a single Zr adatom on bare TaC(100) / rev-vdW-DF2 (remark: the same calculation in r2SCAN+rVV10 missed its lab check on metal adatoms) / adatom adsorption energy E_ads (gas-phase atom as zero, negative if bound) -4.863 eV
single Pt adatom on diamond(111) with one H on each top C atom / r2SCAN+rVV10 (remark: this method missed its lab check on metal adatoms; it has partly or wholly broken a bond of the surface) / adatom adsorption energy E_ads (gas-phase atom as zero, negative if bound) -2.721 eV
a single Ti adatom on bare GaAs(110) / PBEsol (remark: the same calculation in r2SCAN+rVV10 missed its lab check on metal adatoms; the adatom is metastable, as it's lower once it enters or rearranges the surface; it lies within the top layers, so is no ordinary adatom; functionals disagree on its spin) / adatom adsorption energy E_ads (gas-phase atom as zero, negative if bound) -4.666 eV
one adsorbed Ga atom on an Au(111) substrate / r2SCAN+rVV10 (remark: this method missed its lab check on metal adatoms) / adatom adsorption energy E_ads (gas-phase atom as zero, negative if bound) -3.037 eV
a single Ag adatom on W(211) / r2SCAN+rVV10 (remark: this method missed its lab check on metal adatoms; the program warned about an electronic state; the slab's magnetism may be an artefact) / adatom adsorption energy E_ads (gas-phase atom as zero, negative if bound) -3.473 eV
isolated Ge adatom on Cl-passivated Si(111) with one Cl per top-layer Si atom / r2SCAN+rVV10 (remark: not checked against measurements; the adatom is metastable, as it's lower once it enters or rearranges the surface) / adatom adsorption energy E_ads (gas-phase atom as zero, negative if bound) -0.959 eV
single Au atom adsorbed on monolayer 1T-HfSe2 / r2SCAN+rVV10 (remark: this method missed its lab check on metal adatoms; may depend on the cell and k-mesh) / adatom adsorption energy E_ads (gas-phase atom as zero, negative if bound) -1.539 eV
one adsorbed O atom on an Rh(100) substrate / PBEsol (remark: not checked against measurements) / adatom adsorption energy E_ads (gas-phase atom as zero, negative if bound) -5.639 eV
a single F adatom on monolayer MoTe2 / rev-vdW-DF2 (remark: not checked against measurements) / adatom adsorption energy E_ads (gas-phase atom as zero, negative if bound) -2.536 eV
single molybdenum adatom on Al(111) whose surface layer is a quarter In / RPBE (remark: the same calculation in r2SCAN+rVV10 missed its lab check on metal adatoms; the adatom is metastable, as it's lower once it enters or rearranges the surface; functionals disagree on its spin; the added element's arrangement is assumed) / adatom adsorption energy E_ads (gas-phase atom as zero, negative if bound) -3.496 eV
a single Zn adatom on two layers of pseudomorphic Zn on Cu(100) / RPBE (remark: the same calculation in r2SCAN+rVV10 missed its lab check on metal adatoms; a lower site may have been missed; the adatom is metastable, as it's lower once it enters or rearranges the surface; the adatom is partly embedded, or the surface buckles under it; the added element's arrangement is assumed) / adatom adsorption energy E_ads (gas-phase atom as zero, negative if bound) -0.637 eV
single adatom of Sn on a one-layer-thick MoSe2 sheet / rev-vdW-DF2 (remark: the same calculation in r2SCAN+rVV10 missed its lab check on metal adatoms) / adatom adsorption energy E_ads (gas-phase atom as zero, negative if bound) -1.116 eV